Computed values

tetragonal ordered KMgP0.5As0.5 [P4mm]
functional: PBEsol on HSE06 bands with spin–orbit coupling
remark: doubtful: a label or description may not fit the structure that was computed
hole mobility μ_h at room temperature (averaged over directions): 15.51 cm²/Vs

monoclinic TeS2 [C2], at 1 GPa
functional: PBEsol on HSE06 bands with spin–orbit coupling
hole mobility μ_h at room temperature (averaged over directions): 81.20 cm²/Vs